Simulation summary

Compound  Symmetry  experiment  Functional  Result
CsAgHg2I6  P21  -  r2SCAN+rVV10  mass density 5.77 g cm⁻³; energy relative to competing phases 27 meV atom⁻¹; E_coh 2.01 eV/atom
SbAsO3  R3  -  r2SCAN+rVV10  mass density 4.42 g cm⁻³; E_coh 4.17 eV/atom
Rb2AuSb  Cmcm  -  r²SCAN  mass density 5.35 g cm⁻³; energy relative to competing phases -42 meV atom⁻¹; E_coh 2.47 eV/atom
NaGd3F10  R3  -  GGA-PBE  mass density 6.14 g cm⁻³; energy relative to competing phases 116 meV atom⁻¹; E_coh 5.45 eV/atom
LiCaH3  R-3c  -  r²SCAN  mass density 1.71 g cm⁻³; energy relative to competing phases 24 meV atom⁻¹; E_coh 2.70 eV/atom
VMo2C3  P63/mmc  -  GGA-PBE  mass density 7.81 g cm⁻³; E_coh 7.15 eV/atom; DOS at EF 0.46 per eV per atom
KNiAsO4  R-3  -  r²SCAN  mass density 3.84 g cm⁻³; E_coh 4.41 eV/atom
YSiTe3  P21/c  -  r2SCAN+rVV10  mass density 5.50 g cm⁻³; E_coh 4.21 eV/atom
KScSiO4  I-4  -  r²SCAN  mass density 2.38 g cm⁻³; energy relative to competing phases 123 meV atom⁻¹; E_coh 6.03 eV/atom
LiCrTcO4  Pmma  -  r2SCAN+U  mass density 5.01 g cm⁻³; energy relative to competing phases 4 meV atom⁻¹
YbZrF6  Fm-3m  -  r²SCAN  mass density 3.95 g cm⁻³; energy relative to competing phases 30 meV atom⁻¹; E_coh 5.66 eV/atom
SrAu2Ge2  P4/nmm  SrAu2Ge2 (ThCr2Si2 type, I4/mmm): density 9.89 g/cm³ (X-ray density, X-ray diffraction)  r²SCAN  mass density 9.68 g cm⁻³; E_coh 3.79 eV/atom; DOS at EF 0.354 per eV per atom